Simulation summary

Calculations on AlN (wurtzite), B content 16.7% of cation sites ((0001) film, -3% biaxial strain, one Al40B8N48 SQS, single-domain) with DFT (LDA) (remark: not checked against measurements; linear only in small strains) yield a piezoelectric constant e31 of -0.78 C/m², a piezoelectric constant e15 of -0.54 C/m² and a piezoelectric constant e31,f of a clamped film of -0.86 C/m².
Calculations on polar orthorhombic (Pca21) ZrO2 with Al on 6.25% of the cation sites and compensating vacancies on 1.56% of the O sites ((111) film at +2% biaxial strain, one quasi-random Zr30Al2O63 cell, single domain, axis 1 the long one and 3 along the polarization as counted from fluorite) with DFT (r2SCAN) (remark: not checked against measurements) yield a piezoelectric constant e31 of -1.97 C/m², a piezoelectric constant e32 of -1.61 C/m², a piezoelectric constant e15 of -0.17 C/m² and a piezoelectric constant e24 of 0.95 C/m².
With DFT (PBEsol), we obtain for wurtzite AlN with a Sc cation site fraction of 50% and every dopant column along c fully occupied (σ = 0, Al24Sc24N48 supercell, monodomain) a piezoelectric constant e31 of -1.04 C/m², a piezoelectric constant e15 of -0.11 C/m² and a piezoelectric constant e31,f of a clamped film of -7.49 C/m².
With hybrid DFT (HSE06), we obtain for polar orthorhombic (Pca21) ZrO2 with Ti on 18.8% of the cation sites (stress-free, one quasi-random Zr26Ti6O64 cell, single domain, axis 1 the long one and 3 along the polarization as counted from fluorite) (remark: not checked against measurements) a piezoelectric constant e31 of -4.32 C/m², a piezoelectric constant e32 of -2.57 C/m², a piezoelectric constant e15 of -0.83 C/m² and a piezoelectric constant e24 of 0.46 C/m².
With DFT (r2SCAN), we obtain for polar orthorhombic (Pca2_1) ZrO2, Gd on 6.25% of cation sites, Ga on 6.25% of cation sites, compensating O vacancies on 3.12% of O sites (mechanically free, single Zr28Gd2Ga2O62 SQS, monodomain, long axis as 1, polarization as 3, sign of P taken from the fluorite reference) (remark: not checked against measurements) a piezoelectric constant e31 of 1.43 C/m², a piezoelectric constant e32 of -4.22 C/m², a piezoelectric constant e15 of -0.07 C/m² and a piezoelectric constant e24 of 0.91 C/m².
With DFT (r2SCAN), we obtain for HfO2:(Sc,P) in the polar Pca2₁ phase, on 9.38% and 9.38% of cation sites respectively (mechanically free, single Hf26Sc3P3O64 SQS, monodomain, long axis as 1, polarization as 3, sign of P taken from the fluorite reference) (remark: not checked against measurements) a piezoelectric constant e31 of -1.81 C/m², a piezoelectric constant e32 of -1.25 C/m², a piezoelectric constant e15 of -0.18 C/m² and a piezoelectric constant e24 of 0.68 C/m².
Calculations on Li and Ti co-doped wurtzite GaN (12.5% and 25% of cation sites, respectively) (fully relaxed, single Ga30Ti12Li6N48 SQS, single domain) with hybrid DFT (HSE06) (remark: not checked against measurements) yield a piezoelectric constant e31 of -0.37 C/m², a piezoelectric constant e15 of -0.12 C/m² and a piezoelectric constant e31,f of a clamped film of -0.77 C/m².
Calculations on Pca2₁ Hf0.5Zr0.5O2 with 6.25% Ga on cation sites, compensated by vacancies on 1.56% of O sites (biaxially strained (-3%) (001) film, one Hf15Zr15Ga2O63 special quasi-random supercell, monodomain state, direction 1 the long axis and direction 3 the polar axis, with P measured from fluorite) with DFT (r2SCAN) (remark: not checked against measurements) yield a piezoelectric constant e31 of -0.28 C/m², a piezoelectric constant e32 of -1.76 C/m², a piezoelectric constant e15 of 0.09 C/m² and a piezoelectric constant e24 of 1.01 C/m².
Calculations on ZrO2:(Ba,W) in the polar Pca2₁ phase, on 6.25% and 6.25% of cation sites respectively (mechanically free, single Zr28Ba2W2O64 SQS, monodomain, long axis as 1, polarization as 3, sign of P taken from the fluorite reference) with r2SCAN+rVV10 (remark: not checked against measurements) yield a piezoelectric constant e31 of -3.64 C/m², a piezoelectric constant e32 of -1.95 C/m², a piezoelectric constant e15 of -0.39 C/m² and a piezoelectric constant e24 of 1.31 C/m².
With DFT (PBEsol), we obtain for polar orthorhombic (Pca21) Hf0.5Zr0.5O2 with Si on 6.25% of the cation sites ((001) film at -3% biaxial strain, one quasi-random Hf15Zr15Si2O64 cell, single domain, axis 1 the long one and 3 along the polarization as counted from fluorite) (remark: not checked against measurements) a piezoelectric constant e31 of -0.60 C/m², a piezoelectric constant e32 of -1.65 C/m², a piezoelectric constant e15 of 0.05 C/m² and a piezoelectric constant e24 of 0.88 C/m².
Calculations on polar orthorhombic (Pca21) HfO2 with Mg on 9.38% of the cation sites and compensating vacancies on 4.69% of the O sites (stress-free, one quasi-random Hf29Mg3O61 cell, single domain, axis 1 the long one and 3 along the polarization as counted from fluorite) with r2SCAN+rVV10 (remark: not checked against measurements) yield a piezoelectric constant e31 of -0.11 C/m², a piezoelectric constant e32 of -0.93 C/m², a piezoelectric constant e15 of 0.18 C/m² and a piezoelectric constant e24 of 0.86 C/m².